r2SCAN+rVV10 predicts that a rearranged form of fluorinated β-Ga2O3(010), with terminal F and bridging F, after replacing 0.7 O per nm² by 2 F each (1.37 nm² cell) (remark: from a provisional projection) has an average F–Ga ICOHP of added F bonded to 2 Ga of -4.37 eV and an avg. F-Ga bond order from ICOBI, added F on 2 Ga of 0.38.
r2SCAN+rVV10 gives the initially bare GaAs(110) surface at HF coverage of 6.7 nm⁻² (1.35 nm² cell) (remark: from a provisional projection) an average F–Ga ICOHP of added F bonded to 1 Ga of -6.36 eV and an avg. F-Ga bond order from ICOBI, added F on 1 Ga of 0.62.
r2SCAN+rVV10 predicts that GaN(0001), with NH2 on three in four of the top Ga atoms and NH3 on the rest, after replacing 1.0 NH2 per nm² by F (1.05 nm² cell) (remark: from a provisional projection; the polar slab has an unscreened field) has an average F–Ga ICOHP of added F bonded to 1 Ga of -5.89 eV and an avg. F-Ga bond order from ICOBI, added F on 1 Ga of 0.52.